DFT results

formula, symmetry, functional, result
monoclinic PrErS₃, "P2₁/m, monoclinic", r2SCAN meta-GGA, mean Bader effective charge Q_B of Pr 1.98 e; mean Bader effective charge Q_B of Er 1.97 e; mean Bader effective charge Q_B of S -1.32 e
tetragonal La₂Pt₄Zn₃Sn, "P4̄m2, tetragonal", r2SCAN meta-GGA, hyperbolic bandwidth 0.00 eV; interband ε_2 averaged over 800–2500 nm 45
rhombohedral BiCd₂SbO₆, "R3, rhombohedral", r2SCAN meta-GGA, m*_DOS (electrons) 0.72 m0; effective density of states in the conduction band at 300 K 1.5e+19 per cm³; E_CB2 − E_CB1 2.15 eV; hole effective mass 2.1 m0; DOS effective mass m*_DOS (holes) 4.9 m0; VB effective density of states at 300 K 2.8e+20 per cm³
monoclinic MgZn(TeO₃)₂, "C2/c, monoclinic", r2SCAN meta-GGA, number of electrons in occupied 2p states per O atom 5.1; occupied O 2p band center relative to the valence band maximum -2.93 eV
Na3Ca2UTe6, C2/m, r²SCAN+rVV10, volume per atom 31.7 A^3/atom
cubic Ba₂YbCmO₆, "Fm3̄m, cubic", r2SCAN meta-GGA, magnetic moment on the ytterbium atom -0.98 Bohr magnetons; site-projected magnetic moment of curium 5.10 Bohr magnetons; magnetic moment on the oxygen atom -0.13 Bohr magnetons
monoclinic C₆H₇AgN₂O₂S, "P2₁/c, monoclinic", r²SCAN+rVV10, volume per atom 9.9 A^3/atom
tetragonal Ti₂RhGe₂, "P4/mbm, tetragonal", r2SCAN meta-GGA, unscreened Drude ħω_p 1.90 eV; lowest unscreened intraband plasma energy over electric-field directions 1.35 eV; lowest plasmon energy 17.83 eV; solar-weighted absorptance of an optically thick sample 48 %; T_vis of a 10 nm film 22 %; hyperbolic bandwidth 0.00 eV